Calculated properties

r2SCAN+rVV10 run on Ca2 Ga1 S5 Sb1 [Pnma, orthorhombic], (110) face finished: surface energy = 0.49 J/m2
r2SCAN run on Al1 C3 Th3 [P4/mmm, tetragonal], (001) face finished: surface energy = 1.19 J/m2
PBEsol+U+V (each end's U and V by linear response) run on Li1 O4 Sn1 V1 [Imma, orthorhombic] finished: mean voltage for removing all the Li, by PBEsol+U+V = 4.28 V
r2SCAN run on Co6 Ga6 Y1 [Immm, orthorhombic] finished: calculated band gap = 0.00 eV